Formula; Symmetry; Theory; Result
ordered Mg0.4Cd0.2Zn0.4S; I-4m2; r²SCAN; "lattice thermal conductivity κa at 300 K from r2SCAN BTE calculations 10.64 W/(m·K); lattice thermal conductivity along the b axis at 300 K (BTE, r2SCAN) 10.64 W/(m·K); r2SCAN BTE lattice thermal conductivity along c at 300 K 6.31 W/(m·K); κ-weighted median phonon MFP (r2SCAN, BTE, 300 K) 91.1 nm; direction-averaged phonon thermal conductivity of the isotopically pure crystal at 300 K from the Boltzmann transport equation with r2SCAN 9.50 W/(m·K); four-phonon contribution to the total scattering rate of heat-carrying phonons at 300 K (BTE, r2SCAN) 13.3 %"
Mn3WO6; R-3; r²SCAN+U+rVV10; bulk elastic modulus 140 GPa